Within r2SCAN + transition-state theory with r2SCAN vibrations, the Mo monovacancy on the mixed Mo–Si termination of C11b MoSi2(110) (ideal bulk-truncated surface) (remark: this method missed its lab check on pure metals' adatoms; a lower path may exist; uses lower magnetic states in which it wasn't relaxed; this ideal face wouldn't be stable in equilibrium) is found to have a log10 of the defect diffusion coefficient along [-110] in cm²/s at 300 °C of -21.8.